Simulation summary

PBEsol ΔSCF on r2SCAN+rVV10 geometries predicts that an N atom (in C11H24N3Zr; bonded to 2 C and Zr; N-C 1.45 Å, N-Zr 2.11 Å) of reacted ZrCp(NMe2)3 (turned into C11H24N3Zr (with H from the slab, on O)) on β-Si3N4(0001) surface with 6.0 OH and 6.0 NH groups per nm² (coverage 0.67 per nm²) (remark: its lab check passed, but had no case like this; the surface is metastable, as it has a lower form; other products may be lower) has a binding energy Eb of the nitrogen 1s level with respect to the vacuum level of the surface without adsorbates (calibrated to one measured line) of 402.77 eV and a XPS chemical shift of N 1s from the substrate component of -0.14 eV.